Calculated properties

Crystal; Functional; Remark; E_act vs. separately adsorbed reactants [eV]
adsorbed Ta(CH3O)2 + adsorbed H → adsorbed Ta(CH3O) + adsorbed CH3OH on Si-terminated TaSi2(10-12); optB88-vdW//rev-vdW-DF2; "the same calculation in rev-vdW-DF2 missed its lab check; a lower path, on which other bonds change too, may exist"; 1.73
Zn(C2H5)* + RhCl3* → Zn(C2H5)Cl* + RhCl2* on Rh(111); RPBE//rev-vdW-DF2; "only an estimate, as no saddle converged; a reactant or product has no intact minimum"; 0.11